Computed values

When a kink in the A step (close-packed, with a square microfacet) on the (111) surface of platinum (Pt) (Fm3̄m) (non-reconstructed (15 13 23) vicinal model, 12.5 Å between kinks, 9.1 Å terraces) is calculated with PBEsol, the decrease in kink formation energy upon structural relaxation is 126 meV.